First-principles data

r²SCAN+rVV10 predicts that the reaction Cl* + H* → HCl (ligand's removal by adsorbed hydrogen; following HCl → Cl* + H*) on clean Pt(111) (surface supercell of 1.07 nm²) (remark: its electronic state is in doubt) has a ΔZPE‡ from the initial state of the path of -0.04 eV and a ΔZPE of reaction (to separated products) of 0.01 eV. r²SCAN-D4/SMD//B3LYP-D4 gives the aqueous cleavage of the Ti-N bond of Ti(NH2)3-NHTi(NH2)3 (a cluster model of a nitrogen-rich nitride of Ti) by HF with H3O⁺ (1 M pre-complexed etchant, +3 explicit H2O, new metal-ligand bond forms first) (remark: this method missed its lab check; the metal has fewer neighbors than in many solids, so may react far more easily than its film; the metal may hold too few waters; ωB97M-V's barriers on metals are below measured ones; forms with a further bridge, which can be much lower, were left out) a Δ‡G at 25 °C (greatest increase from the reactants or any preceding local minimum) of 43.6 kJ/mol and a log10 of the per-bond transition state theory rate in s⁻¹ at 25 °C with 1 M preformed etchant complex of 5.2.